First-principles data

Compound & Space group & Case & Functional & Surface energy γ [J m-2] \\
\hline
Ti2Rh6B & Fm-3m & (111) surface & r²SCAN & 2.47 \\